We ran r²SCAN+rVV10 on monoclinic La4SbTe2S (P2/m) and found that its shear elastic modulus is 33.4 GPa, its E is 85.4 GPa, its Poisson's ratio is 0.28, its volumetric mass density is 6.28 g cm⁻³, its bulk modulus of elasticity is 63.8 GPa and its universal anisotropic index is 2.3. We ran r²SCAN on AgRh2F11 (I4/mcm) and found that its shear elastic modulus is 9.5 GPa, its E is 26.3 GPa, its Poisson's ratio is 0.39, its volumetric mass density is 4.31 g cm⁻³, its bulk modulus of elasticity is 37.5 GPa and its universal anisotropic index is 11. We ran r²SCAN on PdAgZnIn (F-43m) and found that its shear elastic modulus is 21.4 GPa, its E is 60.5 GPa, its Poisson's ratio is 0.42, its volumetric mass density is 9.87 g cm⁻³, its bulk modulus of elasticity is 119 GPa and its universal anisotropic index is 7.5. When alpha-Zn2BaP2 is calculated with r²SCAN, the shear elastic modulus is 41.9 GPa, the E is 104 GPa, the Poisson's ratio is 0.24, the volumetric mass density is 5.17 g cm⁻³, the bulk modulus of elasticity is 67.0 GPa and the universal anisotropic index is 0.13. We ran r²SCAN on β-lithium antimonide and found that its shear elastic modulus is 28.0 GPa, its E is 65.7 GPa, its Poisson's ratio is 0.17, its volumetric mass density is 3.38 g cm⁻³, its bulk modulus of elasticity is 33.6 GPa and its universal anisotropic index is 3.2. As measured, it has a density of 3.34 g/cm³ (β, BiF3 type, X-ray density). When EuHP4O12 (P-1) is calculated with r²SCAN, the shear elastic modulus is 31.0 GPa, the E is 70.9 GPa, the Poisson's ratio is 0.14, the volumetric mass density is 3.36 g cm⁻³, the bulk modulus of elasticity is 27.6 GPa and the universal anisotropic index is 1.6. We ran r²SCAN on tetragonal GaZn3Pd4Sr2 (P-4m2) and found that its shear elastic modulus is 21.0 GPa, its E is 58.2 GPa, its Poisson's ratio is 0.38, its volumetric mass density is 7.32 g cm⁻³, its bulk modulus of elasticity is 82.6 GPa and its universal anisotropic index is 0.75. When monoclinic AgMg2Ba8 (C2/m) is calculated with r²SCAN, the shear elastic modulus is 6.4 GPa, the E is 16.2 GPa, the Poisson's ratio is 0.27, the volumetric mass density is 3.84 g cm⁻³, the bulk modulus of elasticity is 11.9 GPa and the universal anisotropic index is 0.45. We ran r²SCAN+rVV10 on rhombohedral DyNaSe2 (R-3m) and found that its shear elastic modulus is 30.3 GPa, its E is 74.2 GPa, its Poisson's ratio is 0.22, its volumetric mass density is 5.70 g cm⁻³, its bulk modulus of elasticity is 43.9 GPa and its universal anisotropic index is 0.43. When orthorhombic platinum silicide (Pnma) is calculated with r²SCAN, the shear elastic modulus is 76.5 GPa, the E is 202 GPa, the Poisson's ratio is 0.32, the volumetric mass density is 12.3 g cm⁻³, the bulk modulus of elasticity is 188 GPa and the universal anisotropic index is 0.30. Experimentally, it has a density of 12.4 g/cm³ (300 K). When rhombohedral Ga2CuPt4Y (R-3m) is calculated with r²SCAN, the shear elastic modulus is 43.6 GPa, the E is 119 GPa, the Poisson's ratio is 0.37, the volumetric mass density is 13.4 g cm⁻³, the bulk modulus of elasticity is 140 GPa and the universal anisotropic index is 0.93. We ran r²SCAN on hexagonal Pd6LaCa (P-6m2) and found that its shear elastic modulus is 32.3 GPa, its E is 88.0 GPa, its Poisson's ratio is 0.36, its volumetric mass density is 9.40 g cm⁻³, its bulk modulus of elasticity is 106 GPa and its universal anisotropic index is 0.13. When triclinic C9H16DyNaO9 (P-1) is calculated with r²SCAN+rVV10, the shear elastic modulus is 8.0 GPa, the E is 20.1 GPa, the Poisson's ratio is 0.25, the volumetric mass density is 2.26 g cm⁻³, the bulk modulus of elasticity is 10.5 GPa and the universal anisotropic index is 3.7. We ran r²SCAN on monoclinic RuCoLa3 (P21/m) and found that its shear elastic modulus is 13.2 GPa, its E is 36.4 GPa, its Poisson's ratio is 0.38, its volumetric mass density is 7.53 g cm⁻³, its bulk modulus of elasticity is 47.5 GPa and its universal anisotropic index is 2.0. When orthorhombic CuMg4Ba (Pmma) is calculated with r²SCAN, the shear elastic modulus is 16.7 GPa, the E is 42.2 GPa, the Poisson's ratio is 0.26, the volumetric mass density is 3.13 g cm⁻³, the bulk modulus of elasticity is 28.8 GPa and the universal anisotropic index is 1.2. When trigonal SrBa3Sb2O9 (P-3m1) is calculated with r²SCAN, the shear elastic modulus is 67.0 GPa, the E is 168 GPa, the Poisson's ratio is 0.26, the volumetric mass density is 6.41 g cm⁻³, the bulk modulus of elasticity is 114 GPa and the universal anisotropic index is 0.24.